First-principles data

Compound  Symmetry  Functional  Remark  Result
Ni₇Co  P6̄m2  PBEsol  -  shear modulus (Hill average) 93.75 GPa; Young's modulus (Hill average) 247.8 GPa; elastic constant C11 380.4 GPa; elastic constant C12 170.1 GPa; elastic constant C13 142.6 GPa; elastic constant C33 409.6 GPa
Au₅CdP  P4/mmm  PET-OMat-S (machine-learned potential)  without LO-TO splitting  top optical phonon 170 cm⁻¹
SnAlZnSc  Pmmm  SevenNet-l3i5 (machine-learned potential)  -  energy of formation -0.40 eV per atom
AlRhNbLi  F4̄3m  PBEsol  -  bulk modulus 162 GPa